With HSE12, we obtain for a neutral hafnium-on-iridium antisite defect in hexagonal Ca2HfIr3 in P63/mmc (36-atom simulation cell) a density of states within about 0.4 eV of the Fermi level of 0.409 states/eV per atom.
Calculations on a (100)-oriented slab of CoPt2Ni4 (~8 Å thick, indexed on the ordered crystal's axes, outermost Pt replaced by Pd) with HSE06 hybrid DFT yield a density of states within about 0.2 eV of the Fermi level of 0.278 states/eV per atom, a spin polarisation near the Fermi level of -18.04 % and a largest spin moment on one atom of 2.359 μB.
Calculations on monoclinic TaRh2 in C2/m with r2SCAN meta-GGA yield a density of states within about 0.4 eV of the Fermi level of 1.030 states/eV per atom.
Calculations on a (110)-oriented slab of MgYAuAg (approximately 7 Å thick) with TM yield a density of states within about 0.2 eV of the Fermi level of 0.634 states/eV per atom.
With HSE06 hybrid DFT, we obtain for a lead-on-tin substitution in monoclinic Be2Sn2PAs3 in C2 (with 6.25% lead) a lattice constant a of 12.46 Å, a lattice constant b of 5.554 Å, a lattice constant c of 5.553 Å, a mean distance from the doped site to its 4 nearest neighbours of 2.655 Å and a change in volume per atom of 0.274 %.
With AM05, we obtain for a zirconium-on-copper substitution in orthorhombic Sr2CuO3 in Immm (sublattice concentration 1/5) a density of states within about 0.4 eV of the Fermi level of 0.247 states/eV per atom.
With DFT-LDA, we obtain for tetragonal Co2AlGe in P4/mmm a density of states within about 0.4 eV of the Fermi level of 0.541 states/eV per atom.
With HSE06 hybrid DFT, we obtain for a silicon-on-aluminum substitution (next to 2 P and 2 Sb) in tetragonal Al3P2Sb in I-4m2 (sublattice concentration 1/15) a calculated widest gap near the Fermi level of 1.403 eV and a calculated gap between filled and empty levels of 0.000 eV.